According to DFT-r2SCAN, Ga$_{2}$ZnBaGe (Imm2) has a L* of 80, an a* of -2, a b* of -4 and a chroma C* of 4. At the r2SCAN+rVV10 level, SnGeSe2 (R3m) shows a number of electrons in occupied 4p states per Se atom of 4.4 and a centre of gravity of the occupied Se 4p states with respect to the top of the valence band of -3.75 eV.